DFT results

| compound | space group | theory | result |
|---|---|---|---|
| Na2TlInF6 | R3 | DFT-PBEsol | elastic constant C33 43.14 GPa; elastic constant C44 12.89 GPa; Poisson's ratio (Hill average) 0.332; longitudinal speed of sound in a polycrystal 3.180 km/s; transverse speed of sound in a polycrystal 1.596 km/s; elastic Debye temperature 210.8 K |
| MgLa2Zn3Al4 | P-4m2 | hybrid DFT (HSE06) | elastic constant C33 111.1 GPa; elastic constant C44 59.80 GPa; Poisson's ratio (Hill average) 0.205; longitudinal speed of sound in a polycrystal 5.289 km/s; transverse speed of sound in a polycrystal 3.221 km/s; elastic Debye temperature 383.8 K |
| VW3CN3 | P3m1 | DFT-PBEsol | elastic constant C33 790.8 GPa; elastic constant C44 170.7 GPa; Poisson's ratio (Hill average) 0.263; longitudinal speed of sound in a polycrystal 6.941 km/s; transverse speed of sound in a polycrystal 3.936 km/s; elastic Debye temperature 609.9 K |
| PtAl4Ga | P4/mmm | DFT-PBEsol | elastic constant C33 140.1 GPa; elastic constant C44 65.25 GPa; Drude plasma energy (mean over directions) 5.407 eV; Drude plasma energy (in the basal plane) 5.628 eV; Drude plasma energy (along c) 4.934 eV; resistivity times mean free path, ρλ (mean over directions) 15.31 10⁻¹⁶ Ω m² |
| As1 Ca2 I1 | R-3m, #166 | DFT (LDA) | elastic constant C33 57.25 GPa; elastic constant C44 23.37 GPa; Poisson's ratio (Hill average) 0.242; longitudinal speed of sound in a polycrystal 4.121 km/s; transverse speed of sound in a polycrystal 2.405 km/s; elastic Debye temperature 260.0 K |
| In4 N1 P2 Sb1 | P3m1, #156 | DFT-PBEsol | elastic constant C33 123.9 GPa; elastic constant C44 20.84 GPa; Poisson's ratio (Hill average) 0.343; Vickers hardness (empirical estimate) 3.386 GPa; longitudinal speed of sound in a polycrystal 4.119 km/s; transverse speed of sound in a polycrystal 2.016 km/s |
| Ta2ZrCN2 | P3m1 | hybrid DFT (HSE06) | elastic constant C33 487.6 GPa; elastic constant C44 223.2 GPa; Poisson's ratio (Hill average) 0.272; longitudinal speed of sound in a polycrystal 6.706 km/s; transverse speed of sound in a polycrystal 3.754 km/s; elastic Debye temperature 556.8 K |
| B1 C1 Cs1 | P-6m2, #187 | PBEsol+D3(BJ) | elastic constant C33 218.6 GPa; elastic constant C44 45.15 GPa; Poisson's ratio (Hill average) 0.206; longitudinal speed of sound in a polycrystal 6.239 km/s; transverse speed of sound in a polycrystal 3.796 km/s; elastic Debye temperature 515.1 K |
| Sc3O (scandium oxide) | R-3c, #167 | DFT-PBEsol | elastic constant C33 179.9 GPa; elastic constant C44 57.95 GPa; Poisson's ratio (Hill average) 0.267; longitudinal speed of sound in a polycrystal 6.662 km/s; transverse speed of sound in a polycrystal 3.758 km/s; elastic Debye temperature 482.4 K |
| intermetallic MgLaPt | P4/nmm, #129 | DFT-PBEsol | elastic constant C33 89.10 GPa; elastic constant C44 23.56 GPa; Drude plasma energy (mean over directions) 4.143 eV; Drude plasma energy (in the basal plane) 4.584 eV; Drude plasma energy (along c) 3.078 eV; resistivity times mean free path, ρλ (mean over directions) 14.04 10⁻¹⁶ Ω m² |
| CaTc2O8 (calcium technetium oxide) | P-3m1, #164 | rVV10 | elastic constant C33 16.99 GPa; elastic constant C44 22.46 GPa; Poisson's ratio (Hill average) 0.242 |
| PtNi2Si4 | R-3m | DFT-PBEsol | elastic constant C33 391.3 GPa; elastic constant C44 85.88 GPa; Poisson's ratio (Hill average) 0.331; longitudinal speed of sound in a polycrystal 6.049 km/s; transverse speed of sound in a polycrystal 3.039 km/s; elastic Debye temperature 426.2 K |